1. K3La2PaS6 in C2/m: r2SCAN+rVV10 magnetic moment per atom 0.00 μB/atom